Calculations on Ge on the C site (Ge_C) in RbCrC₂O₆ (R3̄) (site fraction 1/8) with PBEsol yield a computed largest energy gap near the Fermi level of 1.220 eV and a computed ε(lowest unoccupied) − ε(highest occupied) of 1.220 eV.
Calculations on Ca on the Pt site (Ca_Pt) (site 3 of 3) in platinum(II) sulfide (P4₂/m) (doped with 12.5% calcium) with r2SCAN+SOC yield a computed largest energy gap near the Fermi level of 0.732 eV and a computed ε(lowest unoccupied) − ε(highest occupied) of 0.732 eV. Experimentally, undoped PtS (P42/mmc) has a band gap of 0.64 eV (thermal gap).
With mBJ, we obtain for Se substituting for O in corundum-type In2O3 (R-3c) (1 in 24) a computed largest energy gap near the Fermi level of 2.367 eV and a computed ε(lowest unoccupied) − ε(highest occupied) of 2.367 eV. When undoped In2O3 (corundum type, R-3c) is measured, the band gap is 3.0 eV (approximate).
Calculations on Sb substituting for Se (next to 1 Cd and 3 Zn) in Cd2Zn5S5Se2 (R3m) (12.5% Sb) with HSE06 (remark: doubtful: a missing or small moment may come from starting with too little spin, or none) yield a computed largest energy gap near the Fermi level of 1.215 eV, a computed ε(lowest unoccupied) − ε(highest occupied) of 0.000 eV, a cell spin magnetic moment of 0.000 Bohr magnetons and a largest atomic spin magnetic moment of 0.000 Bohr magnetons.